Simulation summary

[SevenNet-0 (machine-learned potential)] NpS (Fm-3m), +2.4% biaxial strain in the (001) plane, other dimensions held: total energy per atom referenced to zero strain = 15.47 meV atom⁻¹, mean in-plane stress (negative in compression) = 4.585 GPa